At the r2SCAN meta-GGA level, CaMnNI (space group #59) shows a mean atomic volume of 21.7 Å3/atom.